HISS run on Si vacancy with N in place of C beside it near the interface of nitrided SiO2 on the polar faces of 4H-SiC, 3.2 Å inside 4H-SiC at interface 1 with nitrided SiO2 (Si face, (0001)) (remark: one site in one model; a broken-symmetry spin state; the same calculation in HSE06 missed its lab check) finished: transition level above valence band of 4H-SiC (0/-1) = 1.94 eV